Computed values

Within r2SCAN+U, YMnO3 (P63cm) is found to have a V$_{zz}$(Mn) of -0.76 ×10²¹ V/m², a quadrupole asymmetry parameter for manganese of 0.55, an unsigned quadrupole coupling constant (QCC) of Mn of 6.09 MHz and a highest Mn NQR frequency of 1.74 MHz.

Within r2SCAN+rVV10, ordered Rb$_{0.5}$Na$_{0.5}$PbI$_3$ (R3) is found to have a V$_{zz}$(Rb) of 1.88 ×10²¹ V/m², a quadrupole asymmetry parameter for rubidium of 0.00, an unsigned quadrupole coupling constant (QCC) of Rb of 6.08 MHz, a highest Rb NQR frequency of 3.04 MHz, a V$_{zz}$(Na) of 0.079 ×10²¹ V/m² and a quadrupole asymmetry parameter for sodium of 0.00.

Within r²SCAN, the scandium manganese palladium germanide Sc$_3$Mn$_2$PdGe$_3$ (Amm2) is found to have a V$_{zz}$(Mn) of 1.94 ×10²¹ V/m², a quadrupole asymmetry parameter for manganese of 0.57, an unsigned quadrupole coupling constant (QCC) of Mn of 15.5 MHz, a highest Mn NQR frequency of 4.41 MHz, a V$_{zz}$(Pd) of 0.17 ×10²¹ V/m² and a quadrupole asymmetry parameter for palladium of 0.21.

KPb2(CO3)2F (P63/mmc) was studied in r2SCAN+rVV10, where its V$_{zz}$(C) equals 3.00 ×10²¹ V/m², its quadrupole asymmetry parameter for carbon equals 0.00, its V$_{zz}$(O) equals 10.9 ×10²¹ V/m², its quadrupole asymmetry parameter for oxygen equals 0.67, its unsigned quadrupole coupling constant (QCC) of O equals 6.73 MHz and its highest O NQR frequency equals 1.88 MHz.

InBaAsO (Pmc2$_1$) was studied in r2SCAN+rVV10, where its V$_{zz}$(O) equals 7.70 ×10²¹ V/m², its quadrupole asymmetry parameter for oxygen equals 0.72, its unsigned quadrupole coupling constant (QCC) of O equals 4.77 MHz and its highest O NQR frequency equals 1.32 MHz.

FrBrCl$_2$ (R$\bar{3}$m) was studied in r2SCAN+rVV10, where its V$_{zz}$(Cl) equals 25.5 ×10²¹ V/m², its quadrupole asymmetry parameter for chlorine equals 0.00, its unsigned quadrupole coupling constant (QCC) of Cl equals 50.4 MHz and its highest Cl NQR frequency equals 25.2 MHz.

Within r2SCAN+U, the strontium iron oxide SrFe$_4$O$_8$ (P$\bar{1}$) is found to have a V$_{zz}$(Sr) of -11.5 ×10²¹ V/m², a quadrupole asymmetry parameter for strontium of 0.33, an unsigned quadrupole coupling constant (QCC) of Sr of 84.5 MHz and a highest Sr NQR frequency of 14.0 MHz.

TiTa3Co2 (Fmm2) was studied in r²SCAN, where its V$_{zz}$(Ti) equals 2.57 ×10²¹ V/m², its quadrupole asymmetry parameter for titanium equals 0.26, its unsigned quadrupole coupling constant (QCC) of Ti equals 15.3 MHz, its highest Ti NQR frequency equals 3.27 MHz, its V$_{zz}$(Co) equals 1.03 ×10²¹ V/m² and its quadrupole asymmetry parameter for cobalt equals 0.58.